{"compound": "amorphous Ti54C36N10", "system": "melt-quenched", "method": "r2SCAN on PBEsol geometries", "remark": "some light atoms bonded to each other; a learned potential made the glass", "DOS(E_F) [states/(eV atom)]": 0.45}
{"compound": "free-standing ZrO₂ slab (parent phase: tetragonal P42/nmc, orientation: (110), cation layers: 6)", "system": "indices w.r.t. 3.6×3.6×5.2 Å cell, O swapped for 2 Cl on both sides, 1× per side per 26 Å²", "method": "one-shot HSE06 on r2SCAN+rVV10 orbitals and geometries", "remark": "not checked against measurements; it may have no barrier to the lower form; only metastable; the k-mesh can miss a band edge", "ionization energy (IE) on the side with the higher vacuum energy [eV]": 8.39, "ionization potential (IP) at the face with the lower vacuum level [eV]": 8.36, "electron affinity of the surface with the higher vacuum level [eV]": 3.98, "EA (lower-vacuum-level face) [eV]": 3.95, "calculated energy band gap (counting any surface states) [eV]": 4.41}